According to LDA, CuAuPt4 (#123) (remark: doubtful: it includes the strain energy of another functional's geometry) has a ΔEf of 0.03 eV per atom.

At the r2SCAN level, Al4B4N7P (#6) shows a ΔEf of -0.89 eV per atom.

According to HSE06, AgMg5CaSr (#6) (remark: doubtful: it includes the strain energy of another functional's geometry) has a ΔEf of -0.08 eV per atom.

According to HSE06, PbPdYb (#189) (remark: doubtful: it includes the strain energy of another functional's geometry) has a ΔEf of -0.73 eV per atom.

At the HSE06 level, AlCuPt4Co2 (#8) (remark: doubtful: it includes the strain energy of another functional's geometry) shows a ΔEf of -0.47 eV per atom.

At the vdW-DF-C09 level, Cs2VF4 (I4/mmm) (remark: not the ground state; doubtful: it includes the strain energy of another functional's geometry) shows a ΔEf of -2.91 eV per atom.

At the PBEsol level, SnRuVTi (#216) shows a ΔEf of -0.34 eV per atom.

According to rVV10, NbW2S5Te (Cm) has a ΔEf of -0.82 eV per atom.

At the vdW-DF3-opt2 level, PtZn4Ag4 (Cm) (remark: doubtful: it includes the strain energy of another functional's geometry) shows a ΔEf of -0.12 eV per atom.

At the PBEsol level, TaTi3Ru4 (Im-3m) shows a ΔEf of -0.66 eV per atom.

At the PBEsol level, Rb5KAsBi (P3m1) shows a ΔEf of -0.30 eV per atom.

According to PBEsol, Ta5Nb6Pd (Immm) has a ΔEf of -0.06 eV per atom.